Calculated properties

DFT (r2SCAN) gives a Zn atom (neighbours O at 1.91, 2.06 and 2.18 Å; H at 1.66 Å; nearest metal Zn at 2.74 Å; 1.61 Å from the defect) at an O vacancy holding one H (charge +1; as H on metal; the missing O was bonded to 2 Ga and 2 Zn; nearest metals Zn at 1.6 Å, Zn at 2.2 Å, Ga at 2.3 Å, Ga at 2.6 Å and Ga at 3.5 Å) in a-InGaZnO$_{4}$ cooled at a rate of 3 × 10¹² K/s (remark: such values missed their lab check; a learned potential made the glass) a QCC C_Q for Zn-67 of -28.9 MHz and an asymmetry parameter of the nuclear quadrupole interaction of 0.68.